{"compound": "Fe₂Rh₅Si", "space_group": "No. 123", "method": "r2SCAN, with independent particles", "film's extinction coefficient k at 365 nm": 3.40, "film's refractive index n at 365 nm": 2.27}
{"compound": "Mn₃Fe₄V₆O₂₄", "space_group": "No. 2", "method": "r2SCAN+U+rVV10 with the gap of HSE06, with independent particles", "film's extinction coefficient k at 365 nm": 0.25, "film's refractive index n at 365 nm": 2.60}
{"compound": "CrB-type strontium monosilicide", "space_group": "No. 63", "method": "r2SCAN, with independent particles", "film's extinction coefficient k at 365 nm": 2.26, "film's refractive index n at 365 nm": 2.85}
{"compound": "TiTa₃N₄", "space_group": "No. 221", "method": "r2SCAN, with independent particles", "film's extinction coefficient k at 365 nm": 2.04, "film's refractive index n at 365 nm": 0.53}
{"compound": "Bi₂MgSnO₆", "space_group": "No. 14", "method": "r2SCAN+rVV10 with the gap of HSE06, with independent particles", "film's extinction coefficient k at 365 nm": 0.00, "film's refractive index n at 365 nm": 2.62}
{"compound": "Ni₅O₄(AsO₄)₂", "space_group": "No. 12", "method": "r2SCAN, with independent particles", "film's extinction coefficient k at 365 nm": 0.89, "film's refractive index n at 365 nm": 2.30}
{"compound": "Tm₆CoTe₂", "space_group": "No. 189", "method": "r2SCAN, with independent particles", "film's extinction coefficient k at 365 nm": 2.11, "film's refractive index n at 365 nm": 2.37}
{"compound": "spinel tricobalt tetraselenide", "space_group": "No. 227", "method": "r2SCAN+rVV10 with the gap of HSE06, with independent particles", "film's extinction coefficient k at 365 nm": 1.88, "film's refractive index n at 365 nm": 3.12}
{"compound": "ScZr₃N₄", "space_group": "No. 221", "method": "r2SCAN, with independent particles", "film's extinction coefficient k at 365 nm": 0.49, "film's refractive index n at 365 nm": 1.71}
{"compound": "V₃Co", "space_group": "No. 223", "method": "r2SCAN, with independent particles", "film's extinction coefficient k at 365 nm": 3.22, "film's refractive index n at 365 nm": 2.59}
{"compound": "Re₂N", "space_group": "No. 194", "method": "r2SCAN, with independent particles", "film's extinction coefficient k at 365 nm": 2.45, "film's refractive index n at 365 nm": 3.91}
{"compound": "Sc4Co4Ge7", "space_group": "I4/mmm", "method": "r2SCAN, with independent particles", "film's extinction coefficient k at 365 nm": 2.16, "film's refractive index n at 365 nm": 2.95}
{"compound": "MgCu₂Si", "space_group": "No. 225", "method": "r2SCAN, with independent particles", "film's extinction coefficient k at 365 nm": 3.73, "film's refractive index n at 365 nm": 1.50}
{"compound": "Cu₂GeTeSe₂", "space_group": "No. 44", "method": "r2SCAN, with independent particles", "film's extinction coefficient k at 365 nm": 1.45, "film's refractive index n at 365 nm": 2.90}
{"compound": "Cd₆SbO₈", "space_group": "No. 225", "method": "r2SCAN, with independent particles", "film's extinction coefficient k at 365 nm": 0.07, "film's refractive index n at 365 nm": 2.11}
{"compound": "MgTiIn2", "space_group": "P4/mmm", "method": "r2SCAN, with independent particles", "film's extinction coefficient k at 365 nm": 3.28, "film's refractive index n at 365 nm": 2.82}
{"compound": "KNd₃Te₄", "space_group": "No. 194", "method": "r2SCAN+rVV10, with independent particles", "film's extinction coefficient k at 365 nm": 0.97, "film's refractive index n at 365 nm": 2.68}
{"compound": "La5PdSe4", "space_group": "I4/mmm", "method": "r2SCAN, with independent particles", "film's extinction coefficient k at 365 nm": 1.11, "film's refractive index n at 365 nm": 2.19}
{"compound": "ScPtGe", "space_group": "No. 62", "method": "r2SCAN, with independent particles", "film's extinction coefficient k at 365 nm": 2.20, "film's refractive index n at 365 nm": 2.89}
{"compound": "Sc2CoGe2", "space_group": "P4/mbm", "method": "r2SCAN, with independent particles", "film's extinction coefficient k at 365 nm": 2.27, "film's refractive index n at 365 nm": 2.73}
{"compound": "BiGaO3", "space_group": "Pcca", "method": "r2SCAN with the gap of HSE06, with independent particles", "film's extinction coefficient k at 365 nm": 0.00, "film's refractive index n at 365 nm": 2.38}
{"compound": "Ag2TeSe2", "space_group": "C2/m", "method": "r2SCAN+rVV10, with independent particles", "film's extinction coefficient k at 365 nm": 2.16, "film's refractive index n at 365 nm": 2.25}
{"compound": "PuAl3", "space_group": "Pm-3m", "method": "r2SCAN, with independent particles", "film's extinction coefficient k at 365 nm": 2.97, "film's refractive index n at 365 nm": 2.51}
{"compound": "Sc₃HfN₄", "space_group": "No. 65", "method": "r2SCAN, with independent particles", "film's extinction coefficient k at 365 nm": 0.85, "film's refractive index n at 365 nm": 2.79}
{"compound": "CaPdGe", "space_group": "Imm2", "method": "r2SCAN, with independent particles", "film's extinction coefficient k at 365 nm": 2.21, "film's refractive index n at 365 nm": 2.01}
{"compound": "anti-ThCr2Si2-type Er2BiO2", "space_group": "I4/mmm", "method": "r2SCAN, with independent particles", "film's extinction coefficient k at 365 nm": 0.69, "film's refractive index n at 365 nm": 2.85}
{"compound": "LiSc₃O₄", "space_group": "No. 139", "method": "r2SCAN, with independent particles", "film's extinction coefficient k at 365 nm": 0.25, "film's refractive index n at 365 nm": 0.94}
{"compound": "CaGdO₂", "space_group": "No. 166", "method": "r2SCAN, with independent particles", "film's extinction coefficient k at 365 nm": 0.30, "film's refractive index n at 365 nm": 1.01}
{"compound": "GdPt₂Ga₂", "space_group": "No. 129", "method": "r2SCAN, with independent particles", "film's extinction coefficient k at 365 nm": 2.02, "film's refractive index n at 365 nm": 2.32}
{"compound": "Li₂NiTiO₄", "space_group": "No. 10", "method": "r2SCAN+U with the gap of HSE06, with independent particles", "film's extinction coefficient k at 365 nm": 0.01, "film's refractive index n at 365 nm": 2.33}
{"compound": "Ti3Mn", "space_group": "Fm-3m", "method": "r2SCAN, with independent particles", "film's extinction coefficient k at 365 nm": 2.98, "film's refractive index n at 365 nm": 3.45}
{"compound": "Cs₂Cr₃Te₆", "space_group": "No. 12", "method": "r2SCAN, with independent particles", "film's extinction coefficient k at 365 nm": 1.31, "film's refractive index n at 365 nm": 2.61}